First-principles data

Calculations on S_N in delta′-Ti2N (1 out of 10) with SCAN+rVV10 (remark: doubtful: it includes the strain energy of another functional's geometry) yield a substitution energy of 2.7 eV.

Calculations on Na3TlI4 [Cmmm] with MACE-MPA-0 (machine-learned potential) yield a bulk modulus of 15 GPa.

Calculations on CsLiTeCl6 [P312] with SevenNet-0 (machine-learned potential) yield an elastic constant C44 of 6.32 GPa, a Poisson's ratio (Hill average) of 0.351, a longitudinal speed of sound in a polycrystal of 2.873 km/s, a transverse speed of sound in a polycrystal of 1.376 km/s and an elastic Debye temperature of 142.3 K.

With SCAN+rVV10, we obtain for the (11-20) surface of NiAs-type BaO [P63/mmc] (7.5 Å film) an electron affinity of 0.7 eV. Measurements on BaO (Fm-3m) find an electron affinity of 1.3 eV.

With PBEsol, we obtain for a neutral Se-on-Sc antisite (next to 4 As and 2 Se) in Sc2AsSe [P4/mmm] (32-atom cell, from the pure elements) a formation energy of 5.3 eV.

With r²SCAN+rVV10, we obtain for neutral Vac_Se (site 1 of 3) in Ge4Se3Te [Pm, no. 6] (32-atom cell, chemical potentials of the pure elements) a formation energy of 2.6 eV.

Calculations on Pb2CdSe2Te(010) surface [Immm, no. 71] (9.1 Å thin film) with PBEsol yield a surface energy of 0.3 J/m2.

Calculations on P_O (5-fold site) in orthorhombic perovskite LaScO3 (8.33% P doping) with PBEsol yield a net spin moment of the cell of 1 μB and a largest spin moment on one atom of 0.419 μB.

With HISS, we obtain for YCuBC(100) surface [P4/nmm, no. 129] (5.3 Å thin film) a density of states within about 0.2 eV of the Fermi level of 0.100 states/eV per atom.

With RS-DDH, we obtain for GaAl4N5 [Imm2] a calculated band gap of 4.8 eV.

Calculations on MgLa2Cu3Zn4 [P-4m2, no. 115] with LDA yield a density of states within about 0.4 eV of the Fermi level of 0.717 states/eV per atom.

With r²SCAN, we obtain for a 2D sheet of LuScS2Br2 [Pmm2, no. 25] (number of layers: 1) a mean electron effective mass of 0.98 m_e.